First-principles data

Task: estimate the BEEF-vdW result for rock-salt NbC [Fm-3m] (+2.25% [111] uniaxial strain, lateral dimensions fixed).
Answer: lowest optical phonon at the zone centre (negative if imaginary) 487.3 cm⁻¹

Task: estimate the PET-OMAD-S (machine-learned potential) result for SrCd₂SnSi [I4mm].
Answer: lowest optical phonon at the zone centre (negative if imaginary) -27.57 cm⁻¹

Task: estimate the DFT-LDA result for RuAl2 [Fddd] (+0.75% uniaxial strain along [010]).
Answer: lowest optical phonon at the zone centre (negative if imaginary) 135.5 cm⁻¹

Task: estimate the r2SCAN meta-GGA result for ordered ZnSn₀.₅Si₀.₅N₂ [I-4] (biaxial ε_∥ = -1%, (001) plane).
Answer: lowest optical phonon at the zone centre (negative if imaginary) 161.6 cm⁻¹, mean electronic relative permittivity 5.672 and long-wavelength refractive index (mean over directions) 2.382

Q: What does optPBE-vdW give for ordered In₀.₂₅Ga₀.₇₅As₀.₇₅Sb₀.₂₅ [Pm]?
A: The lowest optical phonon at the zone centre (negative if imaginary) is 39.52 cm⁻¹.

Q: What does DFT (PBEsol) give for Au₂AsPO₈ [C2] (+3.6% [010] uniaxial strain, lateral dimensions fixed)?
A: The lowest optical phonon at the zone centre (negative if imaginary) is 86.59 cm⁻¹, the mean electronic relative permittivity is 4.092 and the long-wavelength refractive index (mean over directions) is 2.023.

Q: What does DFT (PBEsol) give for Sc₂AgF₈ [C2/m]?
A: The lowest optical phonon at the zone centre (negative if imaginary) is 72.30 cm⁻¹.

Q: What does MACE-MPA-0 (machine-learned potential) give for Sc₃Ag₂Zn [P4/mmm]?
A: The lowest optical phonon at the zone centre (negative if imaginary) is 76.91 cm⁻¹.